First-principles data

crystal & symmetry & system & functional & total magnetic moment per atom [μ_B/atom] & experimental value \\
\hline
Pb2FeNbO6 & P4/mmm, tetragonal & - & DFT (PBEsol) & 0.3 & - \\
D03-ordered triiron aluminide & - & under 10 GPa & DFT (PBEsol) & 1.3 & Fe3Al (Fm-3m) at ambient pressure: saturation moment per atom = 1.3 μB \\